DFT results

* InNiMg₅ (P4/mmm): N12 density of states within about 0.2 eV of the Fermi energy 0.381 states/eV per atom
* GaCoRuTa (F4̄3m), (111) in-plane biaxial strain of -2%: r²SCAN density of states within about 0.2 eV of the Fermi energy 0.331 states/eV per atom, Fermi velocity averaged over the Fermi surface 3.776 10⁵ m/s, spin polarization near the Fermi level 96.79 %, largest atomic spin magnetic moment 1.111 μB, orbital magnetic moment of the most magnetic element 0.043 μB, strain energy 15.45 meV atom⁻¹
* U₂N₂Te (I4/mmm), [100]–[001] shear strain: +1.8%: BEEF-vdW density of states within about 0.2 eV of the Fermi energy 1.196 states/eV per atom, spin polarization near the Fermi level 99.91 %, largest atomic spin magnetic moment 1.952 μB
* Sn₂ZrHf₅Ge (Amm2), +2.4% [010] uniaxial strain, lateral dimensions fixed: r²SCAN density of states within about 0.2 eV of the Fermi energy 0.336 states/eV per atom, applied uniaxial stress (σ > 0 for tension) 5.025 GPa
* WTa₆ (C2/m), +4.5% equibiaxial strain in (010), other strain components zero: PBEsol density of states within about 0.2 eV of the Fermi energy 1.225 states/eV per atom, strain energy 92.65 meV atom⁻¹, average of the two in-plane principal stresses (tension taken as positive) 17.27 GPa
* Zr3VC3N (R3m): WC density of states within about 0.2 eV of the Fermi energy 0.235 states/eV per atom
* Hf₂VSSe₅ (Cm): rev-vdW-DF2 density of states within about 0.2 eV of the Fermi energy 0.486 states/eV per atom, spin polarization near the Fermi level 78.98 %, largest atomic spin magnetic moment 1.157 μB
* MnCo3Fe2Ni2 (P-4m2): HSE12s (remark: not the ground state) density of states within about 0.2 eV of the Fermi energy 0.362 states/eV per atom, spin polarization near the Fermi level -53.93 %, largest atomic spin magnetic moment 3.859 μB
* BiPd₂Te (P6̄m2): LDA density of states within about 0.2 eV of the Fermi energy 0.521 states/eV per atom, Fermi velocity averaged over the Fermi surface 5.879 10⁵ m/s
* PbHf₃O (Cmcm), (010) in-plane biaxial strain of -1%: PBEsol density of states within about 0.2 eV of the Fermi energy 0.545 states/eV per atom, average of the two in-plane principal stresses (tension taken as positive) -1.270 GPa
* ordered InP₀.₈As₀.₂ (R3̄m): PBEsol (remark: doubtful) density of states within about 0.2 eV of the Fermi energy 0.467 states/eV per atom
* NbZrC₂ (P4/mmm), at the lattice parameters of TiNbC₂: r²SCAN density of states within about 0.2 eV of the Fermi energy 0.269 states/eV per atom, Fermi velocity averaged over the Fermi surface 7.595 10⁵ m/s